Q: What does ωB97X-D3(BJ) give for the bimolecular oxidative-addition reaction between RhCl(CO)(g) and CH3OH(g) producing RhH(CH3O)Cl(CO)(g)?
A: The Hirshfeld charge of the rhodium atom in the product is 0.42 e.

Q: What does HSE06 ΔSCF on r2SCAN+rVV10 geometries give for an N atom (in a molecule with no bond to the surface; bonded to 2 C; accepting an H bond from O) of intact adsorbed pyridine on (101) surface of α-cristobalite SiO2 with a single-silanol density of 4.9 nm⁻² (adsorbate coverage of 0.61 per nm²) (remark: its lab check passed, but had no case like this)?
A: The nitrogen 1s ionisation energy referred to the adsorbate-free surface's vacuum level after calibration against a single measured line is 405.09 eV.

Task: estimate the LAK on r2SCAN geometries result for an In atom (bonded to 5 O; 3.87 Å from the defect) (the lower in coupling of 2 such) at an O vacancy (charge 0; the missing O was bonded to 1 In and 2 Ga; nearest metals Ga at 1.4 Å, In at 1.9 Å, Ga at 2.0 Å, In at 3.5 Å and In at 3.6 Å) in amorphous In-Ga-Zn oxide (In:Ga:Zn = 4:1:1) (remark: such values missed their lab check, which had only other elements; a learned potential made the glass).
Answer: quadrupole coupling constant C_Q of ¹¹⁵In -156 MHz

Q: What does TASK on r2SCAN+rVV10 geometries give for 2H-stacked MoSe2 (P63/mmc) in which tantalum substitutes for 3.12% of the molybdenum atoms (impurity density 5.0×10²⁰ cm⁻³) (bulk layered compound, periodic impurities in the neutral charge state, lattice vectors from r2SCAN+rVV10 before doping, SOC off) (remark: not checked against measurements)?
A: The energy of the conduction valley at 0.25 of the way from K to H relative to the band edge (undoped host) is 0.033 eV, the change on doping in the energy of the conduction valley at 0.25 of the way from K to H relative to the band edge is 0.006 eV, the depth of the valence valley at K below the valence band edge (undoped host) is 0.330 eV and the change on doping in the depth of the valence valley at K below the valence band edge is -0.065 eV.

Task: estimate the r²SCAN result for the 6 Ga atoms in amorphous 5:1:6 indium-gallium-zinc oxide (defect-free quenched configuration #3) (remark: not checked against measurements; a learned potential made the glass).
Answer: SD over atoms of the Ga 1s chemical shift (initial state) 0.22 eV, min. Ga 1s ΔEB (initial state, vs. mean) -0.26 eV and largest positive deviation of the initial-state Ga 1s core-electron binding energy (CEBE) from its mean over the atoms 0.42 eV

Q: What does HSE06 ΔSCF on r2SCAN+rVV10 geometries give for an O atom (bonded to H and C, and to 2 Hf of the surface; donating an H bond to O) of intact adsorbed EtOH on bare, unpassivated (001) surface of the monoclinic polymorph of HfO2 (adsorbate coverage of 0.95 per nm²) (remark: its lab check passed, but had no case like this; the surface is metastable, as it has a lower form; at best metastable, as a reacted form is lower)?
A: The oxygen 1s ionisation energy referred to the adsorbate-free surface's vacuum level after calibration against a single measured line is 539.38 eV and the XPS chemical shift of O 1s from the substrate component is 3.34 eV.

Task: estimate the scalar-relativistic r2SCAN result for an isolated pair of neutral K and W atoms (lowest electronic state found, spin-unrestricted).
Answer: ⟨S²⟩(R = 1.3 Å) 3.77, ⟨S²⟩(R = 1.4 Å) 3.77, ⟨S²⟩(R = 1.5 Å) 3.77, ⟨S²⟩(R = 1.6 Å) 3.78, ⟨S²⟩(R = 1.8 Å) 8.79 and ⟨S²⟩(R = 2 Å) 8.81

Q: What does ωB97M-V//ωB97X-D3(BJ) give for gaseous SnH2(vinyl) (name: dihydrido(vinyl)tin)?
A: The Sn 5p component of the MO emptied upon vertical ionization is 66 %, the Sn 5s component of the MO emptied upon vertical ionization is 12 %, the C 2p component of the MO emptied upon vertical ionization is 11 %, the H 1s component of the MO emptied upon vertical ionization is 8 % and the RMS radius of the orbital vacated by vertical ionization is 1.9 angstrom.

Task: estimate the r2SCAN-D4//ωB97X-D3(BJ) result for the gas-phase dissociative electron attachment e⁻ + Al(iPr)Cl → Al(iPr) + Cl⁻ (remark: not checked against measurements).
Answer: minimum energy thermochemically required for the reaction at 0 K 0.45 eV

Q: What does optB86b-vdW give for an antiparallel bilayer of BN in Ab Ba stacking (registry given bottom first, anions in caps) (remark: not checked against measurements; sensitive to the choice of valence shells)?
A: The interlayer distance between facing atomic planes is 3.282 angstrom.

Q: What does ωB97X-D3(BJ) give for gaseous IrHCl⁻ (triplet, anion of: chlorohydridoiridium)?
A: The distance between Ir and H is 1.650 angstrom, the distance between Ir and Cl is 2.353 angstrom and the Cl–Ir–H interatomic angle is 180 °.

Q: What does GGA-PBEsol give for BaIn4Ir (Pmma) (r2SCAN-relaxed structure, b < c < a)?
A: The G/A (ballistic) across (111) is 0.300 ×10¹⁵ S/m².

Task: estimate the r2SCAN ΔSCF on r2SCAN+rVV10 geometries result for a Si atom (bonded to O and 3 C) of intact adsorbed SiMe3(OMe) on bare RuAl(110) surface (adsorbate coverage of 1.00 per nm²) (remark: its lab check passed, but had no case like this; at best metastable, as a reacted form is lower; the hole is probably overscreened in this small cell).
Answer: Si 2p3/2 core-level binding energy (CLBE, Fermi-level reference, aligned to one measured peak) 101.50 eV

Q: What does GGA-PBEsol give for LaRhZn (Pnma) (r2SCAN cell and atomic positions, with c > a > b)?
A: The G/A (ballistic) across (001) is 0.252 ×10¹⁵ S/m², the G/A (ballistic) across (100) is 0.271 ×10¹⁵ S/m², the G/A (ballistic) across (010) is 0.394 ×10¹⁵ S/m², the G/A (ballistic) across (110) is 0.372 ×10¹⁵ S/m², the G/A (ballistic) across (101) is 0.272 ×10¹⁵ S/m² and the G/A (ballistic) across (011) is 0.389 ×10¹⁵ S/m².

Task: estimate the B3LYP-D4/C-PCM result for the second intermediate in the aqueous cleavage of the Si-O bond of Si(OH)2-O in the ring Si(OH)2O(Si(OH)2O) (a cluster model of strained SiO2) by HF with H3O⁺ (3 further explicit waters, etchant at 1 mol/L, its parts already together, associative path; at this point: adduct).
Answer: Si–O_LG distance (LG: leaving group) 1.829 angstrom, length of the new Si-F bond 1.664 angstrom and angle subtended at the central atom by the added group and the leaving group 167 °

Task: estimate the RPBE//rev-vdW-DF2 result for CH2CHCC* → CHCHCC* + H* on Al/Ir-terminated IrAl(110) (remark: not checked against measurements).
Answer: ΔE of reaction with adsorbates at infinite separation -0.32 eV